First-principles data

compound, symmetry, theory, result
Pt5PdAs, "P4/mmm, tetragonal", DFT-r2SCAN, unscreened free-carrier plasma energy ħω_p 5.78 eV; smallest principal Drude plasma energy ħω_p 5.65 eV; plasmonic quality factor −ε1/ε2 at 633 nm 0.35; fraction of incident sunlight absorbed by an opaque specimen 32 %; visible light transmittance of a 10 nm film 21 %; hyperbolic spectral bandwidth Δ(ħω) 0.00 eV
SrAg4Al9, I4/mcm, DFT-r2SCAN, unscreened free-carrier plasma energy ħω_p 4.46 eV; smallest principal Drude plasma energy ħω_p 3.97 eV; lowest plasmon energy ħω_pl 13.98 eV; plasmonic quality factor −ε1/ε2 at 633 nm 0.60; fraction of incident sunlight absorbed by an opaque specimen 26 %; visible light transmittance of a 10 nm film 16 %
AuRu2Nb3, "P4/mmm, tetragonal", DFT-r2SCAN, unscreened free-carrier plasma energy ħω_p 4.99 eV; smallest principal Drude plasma energy ħω_p 3.05 eV; lowest plasmon energy ħω_pl 12.34 eV; fraction of incident sunlight absorbed by an opaque specimen 37 %; visible light transmittance of a 10 nm film 15 %; hyperbolic spectral bandwidth Δ(ħω) 0.00 eV
BiSnSc4Te2, "P2/m, monoclinic", r²SCAN+rVV10, unscreened free-carrier plasma energy ħω_p 3.36 eV; lowest plasmon energy ħω_pl 15.83 eV; fraction of incident sunlight absorbed by an opaque specimen 58 %; visible light transmittance of a 10 nm film 35 %; hyperbolic spectral bandwidth Δ(ħω) 0.00 eV; mean imaginary dielectric constant ε₂ due to interband transitions at wavelengths of 800 to 2500 nm 11
ZnNi4Ca, "F-43m, cubic", DFT-r2SCAN, unscreened free-carrier plasma energy ħω_p 3.35 eV; lowest plasmon energy ħω_pl 9.60 eV; plasmonic quality factor −ε1/ε2 at 633 nm 0.57; fraction of incident sunlight absorbed by an opaque specimen 35 %; visible light transmittance of a 10 nm film 26 %; mean imaginary dielectric constant ε₂ due to interband transitions at wavelengths of 800 to 2500 nm 49
Au2NiLa, "Cmcm, orthorhombic", DFT-r2SCAN, unscreened free-carrier plasma energy ħω_p 3.82 eV; smallest principal Drude plasma energy ħω_p 2.77 eV; lowest plasmon energy ħω_pl 10.41 eV; plasmonic quality factor −ε1/ε2 at 633 nm 0.02; fraction of incident sunlight absorbed by an opaque specimen 43 %; visible light transmittance of a 10 nm film 28 %
BiCu3, "Pm-3m, cubic", DFT-r2SCAN, unscreened free-carrier plasma energy ħω_p 7.97 eV; lowest plasmon energy ħω_pl 14.79 eV; plasmonic quality factor −ε1/ε2 at 633 nm 0.19; fraction of incident sunlight absorbed by an opaque specimen 29 %; visible light transmittance of a 10 nm film 20 %; mean imaginary dielectric constant ε₂ due to interband transitions at wavelengths of 800 to 2500 nm 14
CuPt2Cr, "P4/mmm, tetragonal", DFT-r2SCAN, unscreened free-carrier plasma energy ħω_p 5.07 eV; smallest principal Drude plasma energy ħω_p 4.73 eV; lowest plasmon energy ħω_pl 22.16 eV; plasmonic quality factor −ε1/ε2 at 633 nm 0.21; fraction of incident sunlight absorbed by an opaque specimen 35 %; visible light transmittance of a 10 nm film 16 %
InPd14Ti, "P4/mmm, tetragonal", DFT-r2SCAN, unscreened free-carrier plasma energy ħω_p 4.12 eV; smallest principal Drude plasma energy ħω_p 3.67 eV; plasmonic quality factor −ε1/ε2 at 633 nm 0.59; fraction of incident sunlight absorbed by an opaque specimen 30 %; visible light transmittance of a 10 nm film 19 %; hyperbolic spectral bandwidth Δ(ħω) 0.00 eV
In2Zn2Mg2Sr, "R-3m, rhombohedral", DFT-r2SCAN, unscreened free-carrier plasma energy ħω_p 4.22 eV; smallest principal Drude plasma energy ħω_p 2.93 eV; lowest plasmon energy ħω_pl 11.12 eV; fraction of incident sunlight absorbed by an opaque specimen 41 %; visible light transmittance of a 10 nm film 14 %; hyperbolic spectral bandwidth Δ(ħω) 0.00 eV
CaZr4Pd5, P4/mmm, DFT-r2SCAN, unscreened free-carrier plasma energy ħω_p 4.07 eV; smallest principal Drude plasma energy ħω_p 2.03 eV; lowest plasmon energy ħω_pl 11.20 eV; plasmonic quality factor −ε1/ε2 at 633 nm 0.64; fraction of incident sunlight absorbed by an opaque specimen 38 %; visible light transmittance of a 10 nm film 47 %
Ni3Y3Si, "C2/m, monoclinic", DFT-r2SCAN, unscreened free-carrier plasma energy ħω_p 2.94 eV; smallest principal Drude plasma energy ħω_p 1.96 eV; lowest plasmon energy ħω_pl 14.14 eV; plasmonic quality factor −ε1/ε2 at 633 nm 0.17; fraction of incident sunlight absorbed by an opaque specimen 41 %; visible light transmittance of a 10 nm film 28 %
TiH2Te2, "C2/m, monoclinic", r²SCAN+rVV10, unscreened free-carrier plasma energy ħω_p 2.28 eV; smallest principal Drude plasma energy ħω_p 0.11 eV; lowest plasmon energy ħω_pl 16.02 eV; fraction of incident sunlight absorbed by an opaque specimen 63 %; visible light transmittance of a 10 nm film 60 %; hyperbolic spectral bandwidth Δ(ħω) 0.13 eV
In2Pd2MgLi, "P-3m1, trigonal", DFT-r2SCAN, unscreened free-carrier plasma energy ħω_p 6.18 eV; smallest principal Drude plasma energy ħω_p 6.11 eV; lowest plasmon energy ħω_pl 12.18 eV; plasmonic quality factor −ε1/ε2 at 633 nm 0.93; fraction of incident sunlight absorbed by an opaque specimen 33 %; visible light transmittance of a 10 nm film 37 %
In8IrLa2, "P4/mmm, tetragonal", DFT-r2SCAN, unscreened free-carrier plasma energy ħω_p 4.52 eV; smallest principal Drude plasma energy ħω_p 3.08 eV; lowest plasmon energy ħω_pl 12.02 eV; plasmonic quality factor −ε1/ε2 at 633 nm 0.29; fraction of incident sunlight absorbed by an opaque specimen 35 %; visible light transmittance of a 10 nm film 20 %
Ga7Ni2La3, "R-3m, rhombohedral", DFT-r2SCAN, unscreened free-carrier plasma energy ħω_p 4.16 eV; smallest principal Drude plasma energy ħω_p 3.89 eV; lowest plasmon energy ħω_pl 13.47 eV; fraction of incident sunlight absorbed by an opaque specimen 40 %; visible light transmittance of a 10 nm film 18 %; hyperbolic spectral bandwidth Δ(ħω) 0.00 eV
Ti2MoIr, Fm-3m, DFT-r2SCAN, unscreened free-carrier plasma energy ħω_p 5.73 eV; lowest plasmon energy ħω_pl 13.49 eV; fraction of incident sunlight absorbed by an opaque specimen 39 %; visible light transmittance of a 10 nm film 13 %; mean imaginary dielectric constant ε₂ due to interband transitions at wavelengths of 800 to 2500 nm 31
Sn4AsSe3, "I4/mmm, tetragonal", r²SCAN+rVV10, unscreened free-carrier plasma energy ħω_p 3.94 eV; smallest principal Drude plasma energy ħω_p 2.93 eV; lowest plasmon energy ħω_pl 15.77 eV; fraction of incident sunlight absorbed by an opaque specimen 39 %; visible light transmittance of a 10 nm film 9 %; hyperbolic spectral bandwidth Δ(ħω) 0.00 eV
IrRu5Nb2, "Pbam, orthorhombic", DFT-r2SCAN, unscreened free-carrier plasma energy ħω_p 6.49 eV; smallest principal Drude plasma energy ħω_p 6.29 eV; lowest plasmon energy ħω_pl 10.11 eV; fraction of incident sunlight absorbed by an opaque specimen 30 %; visible light transmittance of a 10 nm film 11 %; hyperbolic spectral bandwidth Δ(ħω) 0.00 eV
Ag2Mg10Ca, "Fmmm, orthorhombic", DFT-r2SCAN, unscreened free-carrier plasma energy ħω_p 5.40 eV; smallest principal Drude plasma energy ħω_p 5.28 eV; lowest plasmon energy ħω_pl 10.15 eV; plasmonic quality factor −ε1/ε2 at 633 nm 1.4; fraction of incident sunlight absorbed by an opaque specimen 18 %; visible light transmittance of a 10 nm film 26 %
Ir5La, "P6/mmm, hexagonal", DFT-r2SCAN, unscreened free-carrier plasma energy ħω_p 5.30 eV; smallest principal Drude plasma energy ħω_p 4.63 eV; lowest plasmon energy ħω_pl 8.24 eV; plasmonic quality factor −ε1/ε2 at 633 nm 0.66; fraction of incident sunlight absorbed by an opaque specimen 29 %; visible light transmittance of a 10 nm film 19 %
BaRuSn3, I4mm, DFT-r2SCAN, unscreened free-carrier plasma energy ħω_p 3.24 eV; smallest principal Drude plasma energy ħω_p 3.03 eV; lowest plasmon energy ħω_pl 11.63 eV; plasmonic quality factor −ε1/ε2 at 633 nm 0.15; fraction of incident sunlight absorbed by an opaque specimen 45 %; visible light transmittance of a 10 nm film 32 %
MgZn2-type Na2Cs, -, DFT-r2SCAN, unscreened free-carrier plasma energy ħω_p 2.77 eV; smallest principal Drude plasma energy ħω_p 2.68 eV; lowest plasmon energy ħω_pl 4.42 eV; energy width of the transparent range above the plasmon 8.24 eV; plasmonic quality factor −ε1/ε2 at 633 nm 2.4; fraction of incident sunlight absorbed by an opaque specimen 25 %
ScMg3Zn8, P3m1, DFT-r2SCAN, unscreened free-carrier plasma energy ħω_p 4.33 eV; smallest principal Drude plasma energy ħω_p 3.97 eV; lowest plasmon energy ħω_pl 12.35 eV; plasmonic quality factor −ε1/ε2 at 633 nm 0.31; fraction of incident sunlight absorbed by an opaque specimen 30 %; visible light transmittance of a 10 nm film 14 %
InDy2Ge2, "P4/mbm, tetragonal", DFT-r2SCAN, unscreened free-carrier plasma energy ħω_p 3.65 eV; smallest principal Drude plasma energy ħω_p 3.48 eV; lowest plasmon energy ħω_pl 14.75 eV; plasmonic quality factor −ε1/ε2 at 633 nm 0.00; fraction of incident sunlight absorbed by an opaque specimen 45 %; visible light transmittance of a 10 nm film 21 %
TiRe, Pm-3m, DFT-r2SCAN, unscreened free-carrier plasma energy ħω_p 7.77 eV; lowest plasmon energy ħω_pl 13.69 eV; fraction of incident sunlight absorbed by an opaque specimen 36 %; visible light transmittance of a 10 nm film 28 %; mean imaginary dielectric constant ε₂ due to interband transitions at wavelengths of 800 to 2500 nm 25
Zn4AuCa5, "P4/mmm, tetragonal", DFT-r2SCAN, unscreened free-carrier plasma energy ħω_p 5.80 eV; smallest principal Drude plasma energy ħω_p 5.54 eV; lowest plasmon energy ħω_pl 11.53 eV; plasmonic quality factor −ε1/ε2 at 633 nm 0.88; fraction of incident sunlight absorbed by an opaque specimen 29 %; visible light transmittance of a 10 nm film 46 %
Sn3PtRh4La2, "P-4m2, tetragonal", DFT-r2SCAN, unscreened free-carrier plasma energy ħω_p 3.17 eV; smallest principal Drude plasma energy ħω_p 1.97 eV; lowest plasmon energy ħω_pl 11.75 eV; plasmonic quality factor −ε1/ε2 at 633 nm 0.19; fraction of incident sunlight absorbed by an opaque specimen 42 %; visible light transmittance of a 10 nm film 30 %
GaAg2Ca, "R-3m, rhombohedral", DFT-r2SCAN, unscreened free-carrier plasma energy ħω_p 6.11 eV; smallest principal Drude plasma energy ħω_p 4.91 eV; lowest plasmon energy ħω_pl 8.73 eV; plasmonic quality factor −ε1/ε2 at 633 nm 2.2; fraction of incident sunlight absorbed by an opaque specimen 27 %; visible light transmittance of a 10 nm film 59 %
YPtSi3, I4mm, DFT-r2SCAN, unscreened free-carrier plasma energy ħω_p 5.03 eV; smallest principal Drude plasma energy ħω_p 3.63 eV; lowest plasmon energy ħω_pl 17.37 eV; fraction of incident sunlight absorbed by an opaque specimen 42 %; visible light transmittance of a 10 nm film 19 %; hyperbolic spectral bandwidth Δ(ħω) 0.00 eV
Zn2HfGe, "P4/mmm, tetragonal", DFT-r2SCAN, unscreened free-carrier plasma energy ħω_p 6.59 eV; smallest principal Drude plasma energy ħω_p 6.16 eV; lowest plasmon energy ħω_pl 16.35 eV; fraction of incident sunlight absorbed by an opaque specimen 39 %; visible light transmittance of a 10 nm film 18 %; hyperbolic spectral bandwidth Δ(ħω) 0.00 eV
Cr2SiB2, Cmmm, DFT-r2SCAN, unscreened free-carrier plasma energy ħω_p 3.13 eV; smallest principal Drude plasma energy ħω_p 2.39 eV; fraction of incident sunlight absorbed by an opaque specimen 47 %; visible light transmittance of a 10 nm film 15 %; hyperbolic spectral bandwidth Δ(ħω) 0.00 eV; mean imaginary dielectric constant ε₂ due to interband transitions at wavelengths of 800 to 2500 nm 20